{"compound": "OH-terminated α-cristobalite SiO2(101) with 4.9 single Si-OH groups per nm²", "system": "band of the bend of OH bonded to Si (the higher in wavenumber of 2 such; one mode per cell) at the reacting site after the step O-HfCl3* + N2H4 → O-HfCl2(NHNH2)* + HCl (earlier: HfCl4 binds at O-H and loses Cl as HCl), 1.6 nm² cell", "method": "r²SCAN+rVV10", "remark": "such values missed their lab check in r2SCAN+rVV10; the product may have lower forms", "harmonic wavenumber [cm-1]": 1090, "harmonic wavenumber with D in place of H [cm-1]": 816}
{"compound": "diamond cubic Si", "space_group": "Fd-3m", "system": "N on Si's site next to interstitial O, charge -1, C1 symmetry, local vibrational mode: the highest of 4, an asymmetric Si-O-Si stretch", "method": "RPBE at r²SCAN's lattice", "harmonic wavenumber (64-site cell, one k-point) [cm-1]": 1039}